Calculated properties

| Compound | Space group | Case | Method | Calculated energy gap [eV] |
|---|---|---|---|---|
| tetragonal MgC2 | P42/mnm, tetragonal | +1.5% biaxial strain parallel to (110), zero out-of-plane strain | rSCAN | 3.02 |